Computed values

compound, case, functional, remark, mean length of the stretching bonds [Å]
α-cristobalite SiO2(101) slab bearing 4.9 single silanols (≡Si-OH) per square nanometer of surface, "band of the O-H stretch of hydrogen-bonded OH bonded to Hf and Si (one mode per cell) at the reacting site after the step O-SiMe3* + HfCl4 → O-HfCl3* + SiMe3Cl (earlier: SiMe3(NMe2) binds at O-H and loses NMe2 as HNMe2), 1.6 nm² supercell", GGA-PBEsol, the product may have lower forms, 0.997
otherwise H-passivated (110) surface of Si, "band of the Ge-H stretch of GeH bonded to Ge and two Si (one mode per cell) at the reacting site after the step PH3(g) → PH2* + H* (at two bonded surface atoms (bare Ge and bare Ge)), 1.3 nm² supercell", rev-vdW-DF2, the product may have lower forms, 1.556